formula; space group; case; method; result
trigonal ordered Si0.5Ge0.25Sn0.25; P3m1, No. 156; under biaxial strain of +1.2% in the (10-10) plane; GFN1-xTB (tight binding); "E(ε) − E(0) 2.642 meV/atom; average in-plane normal stress (+ tensile, − compressive) 1.370 GPa"
monoclinic CsRbGe2Cl6; Pm, No. 6; uniaxial strain ε = +1.6% along [100]; GGA-PBE; "E(ε) − E(0) 0.197 meV/atom; stress along the uniaxial loading direction (positive for tension) 0.148 GPa"